Relaxed structures from a DFT study of the etch step Cl2(g) → Cl (on 1 In and 1 P) + Cl (on 1 In), with the surface's In-P parted (Cl2 breaking its Cl-Cl bond) on bare InP(110)

They can include metastable forms and reference structures, such as a clean host or a free molecule. Learned potentials proposed many of the starting structures, and made any amorphous part.

A slab (Cl2In30P30), relaxed in r2SCAN+rVV10 with the first 24 atoms held:
62
Lattice="12.4857 0 0 0 11.7716 0 0 0 25" pbc="T T F"
P 2.082 1.655 6
P 6.243 1.657 6.001
P 10.404 1.655 6
P 2.081 7.543 6.002
P 6.243 7.545 6.001
P 10.405 7.543 6.002
In 0 0.414 6.651
In 4.163 0.413 6.651
In 8.323 0.413 6.651
In 0 6.3 6.651
In 4.162 6.301 6.651
In 8.323 6.301 6.651
In 2.083 2.927 8.23
In 6.243 2.928 8.231
In 10.403 2.927 8.23
In 2.08 8.813 8.234
In 6.243 8.815 8.232
In 10.406 8.813 8.234
P 0 4.403 8.308
P 4.162 4.407 8.311
P 8.323 4.407 8.311
P 0 10.293 8.313
P 4.161 10.292 8.313
P 8.325 10.292 8.313
In 0.003 0.008 10.395
In 4.148 0.003 10.385
P 2.079 1.513 10.39
P 6.242 1.481 10.366
P 10.408 1.506 10.388
In 4.165 5.903 10.392
In 8.319 5.894 10.396
In 12.484 5.903 10.384
P 2.082 7.4 10.394
P 6.246 7.404 10.4
P 10.4 7.4 10.398
In 8.337 11.769 10.399
In 2.071 2.938 12.544
In 6.212 2.926 12.474
In 10.417 2.923 12.545
P 4.151 4.418 12.478
P 8.317 4.378 12.472
P 12.481 4.417 12.458
P 0.01 10.298 12.48
P 4.175 10.305 12.458
P 8.328 10.305 12.493
In 2.094 8.818 12.559
In 6.25 8.817 12.574
In 10.41 8.818 12.563
In 0.026 0.42 14.143
In 4.114 0.397 14.147
In 8.364 0.448 14.134
In 0.011 6.306 14.127
In 8.325 6.285 14.123
In 4.176 6.315 14.153
P 2.083 1.705 14.789
P 6.278 1.707 14.787
P 10.441 1.679 14.792
P 2.086 7.55 14.788
P 6.266 7.539 14.794
P 10.405 7.528 14.778
Cl 5.463 11.27 16.204
Cl 4.704 9.648 17.501

A slab (Cl2In30P30), relaxed in r2SCAN+rVV10 with the first 24 atoms held:
62
Lattice="12.4857 0 0 0 11.7716 0 0 0 25" pbc="T T F"
P 2.082 1.655 6
P 6.243 1.657 6.001
P 10.404 1.655 6
P 2.081 7.543 6.002
P 6.243 7.545 6.001
P 10.405 7.543 6.002
In 0 0.414 6.651
In 4.163 0.413 6.651
In 8.323 0.413 6.651
In 0 6.3 6.651
In 4.162 6.301 6.651
In 8.323 6.301 6.651
In 2.083 2.927 8.23
In 6.243 2.928 8.231
In 10.403 2.927 8.23
In 2.08 8.813 8.234
In 6.243 8.815 8.232
In 10.406 8.813 8.234
P 0 4.403 8.308
P 4.162 4.407 8.311
P 8.323 4.407 8.311
P 0 10.293 8.313
P 4.161 10.292 8.313
P 8.325 10.292 8.313
In 4.176 0.003 10.386
In 8.321 0.007 10.395
In 12.473 -0.001 10.399
P 2.082 1.482 10.366
P 6.245 1.512 10.39
P 10.401 1.506 10.388
In 0.004 5.891 10.393
In 4.16 5.903 10.391
In 8.326 5.906 10.387
P 2.077 7.402 10.4
P 6.241 7.402 10.393
P 10.411 7.4 10.397
In 2.11 2.928 12.474
In 6.253 2.936 12.545
In 10.393 2.923 12.546
P 0.005 4.379 12.47
P 4.173 4.417 12.477
P 8.328 4.417 12.46
P 4.149 10.304 12.458
P 8.315 10.297 12.479
P 12.482 10.305 12.493
In 2.074 8.816 12.573
In 6.23 8.817 12.558
In 10.401 8.818 12.563
In 4.206 0.397 14.149
In 8.299 0.418 14.143
In 12.448 0.447 14.135
In 8.313 6.306 14.129
In 12.484 6.285 14.122
In 4.148 6.313 14.152
P 2.049 1.708 14.783
P 6.242 1.701 14.789
P 10.37 1.677 14.792
P 2.059 7.538 14.793
P 6.237 7.549 14.788
P 10.404 7.528 14.778
Cl 2.86 11.26 16.213
Cl 3.594 9.644 17.523
